DFT-LDA predicts that an antiparallel bilayer made of MgBr2 lying on GaSe, transformed by interlayer sliding from AbbA BaC stacking into AbbA CbA stacking (stacking notation starts at the bottom, capitals mark anions, common in-plane lattice imposed on the layers) (remark: not checked against measurements) has a peak interlayer shear stress (out of AbbA CbA stacking) of 227 MPa.
DFT-LDA predicts that a bilayer of GaSe-type GaInS2 (S-In-Ga-S from the bottom) on GaSe sliding from AbbA BccB to AbbA CaaC stacking (stacking notation starts at the bottom, capitals mark anions, common in-plane lattice imposed on the layers) (remark: not checked against measurements) has a peak interlayer shear stress (out of AbbA CaaC stacking) of 317 MPa.
DFT-LDA gives a bilayer of H-MoSeTe (Se-Mo-Te from the bottom) sliding from AbA BcB to AbA CaC stacking (sites lettered from the bottom, anions in capitals) (remark: not checked against measurements) a peak interlayer shear stress (out of AbA BcB stacking) of 759 MPa.
DFT-LDA predicts that a bilayer of PtSSe (S-Pt-Se from the bottom) sliding from AbC AbC to AbC BcA stacking (sites lettered from the bottom, anions in capitals) (remark: not checked against measurements) has a peak shear stress τ_max, sliding from the AbC AbC stacking of 2246 MPa.
optB86b-vdW gives a bilayer of α-In2Se3-type Ga2S3 (fourfold side up) on α-In2Se3-type Ga2S3 (fourfold side down) sliding from AbBcA BaCcB to AbBcA CbAaC stacking (sites lettered from the bottom, anions in capitals) (remark: not checked against measurements) a τ_max for interlayer sliding of 337 MPa.
r²SCAN+rVV10 gives an antiparallel bilayer of CdI2-type ZnCl2 on PtS2 sliding from AbC AcB to AbC BaC stacking (stacking notation starts at the bottom, capitals mark anions, common in-plane lattice imposed on the layers) (remark: not checked against measurements; rough, as the fitted sliding curve is poor; the shear stress is rough) an interlayer shear strength τ_s out of AbC BaC stacking of 290 MPa.